Within LDA on r2SCAN+rVV10 geometries, an unsupported (112) nanosheet comprising 5 cationic layers of t-Hf0.5Zr0.5O2 (P42/nmc) (clean slab, Hf and Zr on alternating planes, indexed to a 3.6 × 3.6 × 5.2 Å bulk cell) (remark: not checked against measurements) is found to have an energy of the crystal that it was cut from relative to the bulk monoclinic (P21/c) phase of 84.7 meV per cation.

Within LDA on r2SCAN+rVV10 geometries, a free-standing (001) film of 4 cation layers cut from polar orthorhombic (Pca21) ZrO2 (polar axis c, with 2 × (O replaced by 2 F) on each face per 27 Å² cell, faces named by its polarization as cut) (remark: not checked against measurements) is found to have an energy of the crystal that it was cut from relative to the bulk monoclinic (P21/c) phase of 40.1 meV per cation.

Within LDA on r2SCAN+rVV10 geometries, a freestanding (011)-oriented HfO2 thin film 8 cation layers thick, cut from the ferroelectric orthorhombic Pca2_1 phase (bulk P along [001], HCl surface density of 1 per 37 Å² on each of the two faces) (remark: not checked against measurements) is found to have an energy of the crystal that it was cut from relative to the bulk monoclinic (P21/c) phase of 48.6 meV per cation.